When Al2In2PAs3 (C2/m) ((001) in-plane biaxial strain of +3.6%) is calculated with LDA (VWN), the density of states within about 0.2 eV of the Fermi level is 0.423 states/eV per atom.
We ran WC on ZrPtGeSi (Pmn2_1) and found that its density of states within about 0.2 eV of the Fermi level is 0.290 states/eV per atom.
When Ti3IrAgIn3 intermetallic (P-6) is calculated with HSE06 (remark: doubtful: the average over energy may be far from the value at the Fermi level itself, and can even change the other way), the density of states within about 0.2 eV of the Fermi level is 0.411 states/eV per atom.
When NiCu3Ag2 intermetallic (P-3m1) is calculated with OFR2, the density of states within about 0.2 eV of the Fermi level is 0.464 states/eV per atom.
We ran r²SCAN+rVV10 on Si3C (R3m) (external pressure of 2.5 GPa) and found that its density of states within about 0.2 eV of the Fermi level is 0.165 states/eV per atom and its mean Fermi velocity is 6.852 10⁵ m/s.
When V (Im-3m) (under uniaxial strain of +1.5% in the [111] direction) is calculated with PBEsol (remark: doubtful: the average over energy may be far from the value at the Fermi level itself, and can even change the other way), the density of states within about 0.2 eV of the Fermi level is 1.744 states/eV per atom.
When YCuC2 (yttrium copper carbide) (Amm2) is calculated with SCAN, the density of states within about 0.2 eV of the Fermi level is 0.204 states/eV per atom and the mean Fermi velocity is 5.579 10⁵ m/s.
We ran r²SCAN+rVV10 on YMo2B6 (yttrium molybdenum boride) (P6/mmm) and found that its density of states within about 0.2 eV of the Fermi level is 0.455 states/eV per atom.
When HfTaNbC3 (hafnium tantalum niobium carbide) (Imm2) is calculated with BEEF-vdW, the density of states within about 0.2 eV of the Fermi level is 0.298 states/eV per atom.
We ran PBEsol on V2IrC (R3m) (+1% uniaxial strain along [11-20], other dimensions held) and found that its density of states within about 0.2 eV of the Fermi level is 0.591 states/eV per atom, its mean Fermi velocity is 3.036 10⁵ m/s, its energy relative to the unstrained cell is 1.795 meV/atom and its uniaxial stress, positive in tension is 4.916 GPa.
When TaTiSi (tantalum titanium silicide) (I4/mmm) is calculated with r2SCAN, the density of states within about 0.2 eV of the Fermi level is 0.552 states/eV per atom.
When tetragonal Pt2Si ((100) in-plane biaxial strain of +1.2%) is calculated with HSE06, the density of states within about 0.2 eV of the Fermi level is 0.202 states/eV per atom, the mean Fermi velocity is 12.86 10⁵ m/s, the energy relative to the unstrained cell is 4.238 meV/atom and the mean in-plane stress, positive in tension is 3.137 GPa.
When YAuIn5 intermetallic (P4/mmm) is calculated with LDA, the density of states within about 0.2 eV of the Fermi level is 0.411 states/eV per atom.
When Cu5Si (copper silicide) (P-62m) is calculated with HISS+SOC, the density of states within about 0.2 eV of the Fermi level is 0.219 states/eV per atom.
When SrMg6Y intermetallic (P4/mmm) (constrained to the CaMg6Y lattice) is calculated with PBEsol, the density of states within about 0.2 eV of the Fermi level is 0.838 states/eV per atom.
When Mo2WB6 (molybdenum tungsten boride) (R-3m) is calculated with HISS, the density of states within about 0.2 eV of the Fermi level is 0.243 states/eV per atom.
We ran optB88-vdW on ZrAuIn2 (P4/mmm) and found that its density of states within about 0.2 eV of the Fermi level is 0.427 states/eV per atom and its mean Fermi velocity is 5.622 10⁵ m/s.
We ran AM05 on ScAlSi (scandium aluminum silicide) (P-62m) and found that its density of states within about 0.2 eV of the Fermi level is 0.433 states/eV per atom.
We ran HSE06 on LaIrSb (lanthanum iridium antimonide) (I4_1md) and found that its density of states within about 0.2 eV of the Fermi level is 0.346 states/eV per atom.
When RhSn2 intermetallic (Fm-3m) is calculated with MS2, the density of states within about 0.2 eV of the Fermi level is 0.368 states/eV per atom and the mean Fermi velocity is 8.737 10⁵ m/s.
We ran LDA on SrYSn4 (I-4m2) and found that its density of states within about 0.2 eV of the Fermi level is 0.437 states/eV per atom.
When LaPtCu4 intermetallic (F-43m) is calculated with vdW-DF3-opt1, the density of states within about 0.2 eV of the Fermi level is 0.534 states/eV per atom.
We ran r2SCAN on MgSc2In intermetallic (P4/mmm) and found that its density of states within about 0.2 eV of the Fermi level is 0.790 states/eV per atom and its mean Fermi velocity is 2.922 10⁵ m/s.
We ran PBEsol on MgAl2Ge2 (magnesium aluminum germanide) (P-3m1) and found that its density of states within about 0.2 eV of the Fermi level is 0.180 states/eV per atom.
We ran r2SCAN on SrAuP (strontium gold phosphide) (P-6m2) and found that its density of states within about 0.2 eV of the Fermi level is 0.231 states/eV per atom and its mean Fermi velocity is 3.974 10⁵ m/s.
When WMo2Al (Ama2) is calculated with OFR2, the density of states within about 0.2 eV of the Fermi level is 0.457 states/eV per atom.
We ran PBEsol on WAgGa2 (P4/mmm) and found that its density of states within about 0.2 eV of the Fermi level is 0.403 states/eV per atom, its Drude plasma energy (mean over directions) is 6.142 eV, its Drude plasma energy (in the basal plane) is 6.354 eV, its Drude plasma energy (along c) is 5.694 eV, its resistivity times mean free path, ρλ (mean over directions) is 9.719 10⁻¹⁶ Ω m² and its resistivity times mean free path, ρλ (in the basal plane) is 8.830 10⁻¹⁶ Ω m².
We ran r2SCAN on Sc2Rh3In2 (R-3m) and found that its density of states within about 0.2 eV of the Fermi level is 0.479 states/eV per atom.
When A15 Mo3Sn (Pm-3n) (-2% biaxial strain in the (001) plane) is calculated with TM, the density of states within about 0.2 eV of the Fermi level is 0.582 states/eV per atom.
When Ag2CuGeS4 (I-4) is calculated with TM, the density of states within about 0.2 eV of the Fermi level is 0.744 states/eV per atom.
We ran LDA on SnSe (tin selenide) (Fmm2) and found that its density of states within about 0.2 eV of the Fermi level is 0.056 states/eV per atom.
When Ta3Cr intermetallic (P4/mmm) (constrained to the Ta3W lattice) is calculated with rSCAN (remark: doubtful: the cells may be in different spin or electronic states, so their differences needn't come from the stated change), the density of states within about 0.2 eV of the Fermi level is 1.089 states/eV per atom and the mean Fermi velocity is 4.215 10⁵ m/s.